Simulation summary

Task: estimate the DFT (LDA) result for AgAu10Zn [C2/m, monoclinic] (remark: doubtful: it includes the strain energy of another functional's geometry).
Answer: ΔE_mix vs. Cmmm Au5Ag and Cmmm Au5Zn -3.173 meV atom⁻¹